Computed values

GeNa2PbSe3Te (Cm, monoclinic) by r²SCAN -> ΔE_f -0.76 eV/atom
GaRe5 (Cmmm, orthorhombic), biaxially strained by +3% in the (100) plane by LAK -> density of states N(E) averaged over approximately E_F ± 0.2 eV 0.881 states/eV per atom
AuHfTi (P-3m1, trigonal) by PET-OMAD-S (machine-learned potential) -> atomic volume 17.7 Å3/atom
AsLa2Se (P4/mmm, tetragonal) by LDA+SOC -> atomic volume 27.3 Å3/atom
Al2BaHg2Mg (P-3m1, trigonal) by BEEF-vdW -> ΔE_f -0.13 eV/atom
PtCu3 (Cmmm) by LDA (remark: without LO-TO splitting) -> highest Γ-point phonon frequency 274 cm^-1
AgF6Tc (R-3, rhombohedral) by LDA -> density of states N(E) averaged over approximately E_F ± 0.2 eV 1.723 states/eV per atom
MgCu2B2 (I4/mmm) by PBEsol -> ΔE_f 0.09 eV/atom